DFT results

At the r2SCAN+U level, the (210) surface of NiHfF6 [Fm-3m] (ending in F (out of NiHfF4) over half a plane of F, NiHfF3 (out of NiHfF4) and 2 F, from the bulk band edges) shows an ionization potential of 9.40 eV.
At the r2SCAN+U level, the (110) K2NiF4-type MnK2F4 surface (a half layer of F termination above K2MnF2, from the bulk band edges) shows an ionization potential of 5.26 eV.